Formula & Case & Functional & Remark & Isotropic ⁹¹Zr HFCC [MHz] \\
\hline
m-zirconium oxide & Be_Zr, charge -1, spin 1/2, about C1 symmetry, nucleus: Zr with 7 O at 2.03 to 2.29 Å, 4.25 Å from the atom with the most spin & r²SCAN on HSE06 geometries & this charge is never the stable one; the isotropic part is numerically unsure by about 3 MHz; the isotropic part lacks core polarization; in a test radical the isotropic part was over 25% off the all-electron value & -23.4 \\